First-principles data

Q: What does r2SCAN with HSE06 band edges give for the Ru2Si/BAs (110) metal-semiconductor junction (remark: this method failed a lab check: a barrier's change between two contacts on one III–V crystal; this method failed a lab check: a barrier's change between two nitrides or other such compounds on Si or Ge)?
A: The electron barrier is 1.55 eV and the hole barrier is 0.207 eV.

Task: estimate the r2SCAN+rVV10 with HSE06 band edges result for Ta(110) on YAlO3(001) (orthorhombic perovskite structure).
Answer: electron barrier 2.67 eV

Task: estimate the r2SCAN+rVV10 with HSE06 band edges result for a hexagonal Ti (0001) contact on 6H SiC (10-10) (remark: this method failed a lab check: a barrier's change between two metals on one substrate).
Answer: electron barrier 0.979 eV and hole barrier 1.94 eV

Q: What does r2SCAN+rVV10 with HSE06 band edges give for Nb (110) on a BaO (001) substrate?
A: The electron barrier is -0.285 eV.

Q: What does r2SCAN+rVV10 with HSE06 band edges give for a D88 Ti5Si3 (10-10) contact on cubic BeSe (110) (remark: this method failed a lab check: a barrier's change between two metals on one substrate)?
A: The electron barrier is 1.09 eV and the hole barrier is 2.25 eV.

Q: What does r2SCAN+rVV10 with HSE06 band edges give for I-4 Ni3P(110) on F-43m AgI(100) (remark: this method failed a lab check: a barrier's change between two metals on one substrate)?
A: The electron barrier is 1.26 eV and the hole barrier is 1.02 eV.

Task: estimate the r2SCAN+rVV10 with HSE06 band edges result for a hexagonal ScB2 (11-20) contact on hexagonal GaN (11-20) (remark: this method failed a lab check: a barrier's change between two metals on one substrate).
Answer: electron barrier 0.339 eV and hole barrier 2.86 eV

Task: estimate the r2SCAN with HSE06 band edges result for the Sc3Si5/BeTe (001) metal-semiconductor junction (remark: this method failed a lab check: a barrier's change between two contacts on one III–V crystal; this method failed a lab check: a barrier's change between two nitrides or other such compounds on Si or Ge).
Answer: electron barrier 2.03 eV and hole barrier 0.382 eV

Task: estimate the r2SCAN+rVV10 with HSE06 band edges result for a face-centered cubic Ag (110) contact on cubic In2O3 (110) (remark: this method failed a lab check: a barrier's change between two metals on one substrate).
Answer: electron barrier -0.00415 eV and hole barrier 2.61 eV
Experiment gives Ag on In2O3 a Schottky barrier for electrons of 0.22 eV (single crystal, melt-grown, cleaved in ultrahigh vacuum).

Q: What does r2SCAN+rVV10 with HSE06 band edges give for a cubic TiN (100) contact on trirutile ZnSb2O6 (100) (remark: this method failed a lab check: a barrier's change between two metals on one substrate)?
A: The electron barrier is -0.369 eV and the hole barrier is 3.18 eV.

Task: estimate the r2SCAN+rVV10 with HSE06 band edges result for a tetragonal Zr3Te (100) contact on cubic ZnS (110) (remark: this method failed a lab check: a barrier's change between two metals on one substrate).
Answer: electron barrier 1.43 eV and hole barrier 1.98 eV

Q: What does r2SCAN+rVV10 with HSE06 band edges give for an orthorhombic CuSe2 (010) contact on hexagonal SrTa4O11 (11-20) (remark: this method failed a lab check: a barrier's change between two metals on one substrate)?
A: The electron barrier is 2.37 eV and the hole barrier is 2.55 eV.

Task: estimate the r2SCAN with HSE06 band edges result for the Hf/ZnTe (110) metal-semiconductor junction (remark: this method failed a lab check: a barrier's change between two contacts on one III–V crystal; this method failed a lab check: a barrier's change between two nitrides or other such compounds on Si or Ge).
Answer: electron barrier 0.718 eV and hole barrier 1.24 eV

Task: estimate the r2SCAN+rVV10 with HSE06 band edges result for a bct In (101) contact on antifluorite K2Te (111) (remark: this method failed a lab check: a barrier's change between two metals on one substrate).
Answer: electron barrier 0.851 eV and hole barrier 1.93 eV

Q: What does r2SCAN+rVV10 with HSE06 band edges give for Ir (001) on a MgF2 (101) substrate?
A: The electron barrier is 3.95 eV.

Task: estimate the r2SCAN+rVV10 with HSE06 band edges result for an A15 W (100) contact on trigonal CaSb2O6 (10-12) (remark: this method failed a lab check: a barrier's change between two metals on one substrate).
Answer: electron barrier 0.242 eV and hole barrier 4.56 eV

Q: What does r2SCAN+rVV10 with HSE06 band edges give for Fm-3m Al(100) on F-43m GaP(100), fit 3 (remark: this method failed a lab check: a barrier's change between two metals on one substrate)?
A: The electron barrier is 1.22 eV and the hole barrier is 0.997 eV.
Experimentally, Al on GaP has a Schottky barrier for electrons of 1.07 eV (300 K) and a Schottky barrier for holes of 1.17 eV (interface Fermi level relative to valence band maximum).

Q: What does r2SCAN+rVV10 with HSE06 band edges give for 1L-MoSSe (Se side down) supported on Ag (100) (remark: this method failed a lab check: a barrier's change between two contacts, against spectra)?
A: The electron barrier is 0.661 eV and the hole barrier is 1.29 eV.

Task: estimate the r2SCAN+rVV10 with HSE06 band edges result for Fm-3m Au(111) on R-3m CdCl2(0001) (remark: this method failed a lab check: a barrier's change between two metals on one substrate).
Answer: electron barrier 0.861 eV and hole barrier 4.00 eV

Q: What does r2SCAN+rVV10 with HSE06 band edges give for 1L-antimonene supported on Cu3Au (111) (remark: this method failed a lab check: a barrier's change between two contacts, against spectra)?
A: The electron barrier is 0.720 eV and the hole barrier is 0.749 eV.

Q: What does r2SCAN with HSE06 band edges give for the Ta/Cd2SeTe (110) metal-semiconductor junction (remark: this method failed a lab check: a barrier's change between two contacts on one III–V crystal; this method failed a lab check: a barrier's change between two nitrides or other such compounds on Si or Ge)?
A: The electron barrier is -0.356 eV and the hole barrier is 1.45 eV.

Task: estimate the r2SCAN+rVV10 with HSE06 band edges result for a cubic Fe (110) contact on tetragonal CuGaTe2 (110) (remark: this method failed a lab check: a barrier's change between two metals on one substrate).
Answer: electron barrier 0.561 eV and hole barrier 0.639 eV

Q: What does r2SCAN+rVV10 with HSE06 band edges give for Pd (111) on a baddeleyite-type HfO2 (−111) substrate?
A: The electron barrier is 2.63 eV.

Task: estimate the r2SCAN+rVV10 with HSE06 band edges result for a hexagonal NbN (10-10) contact on cubic NbRuSb (110) (remark: this method failed a lab check: a barrier's change between two metals on one substrate).
Answer: electron barrier 0.224 eV and hole barrier 0.770 eV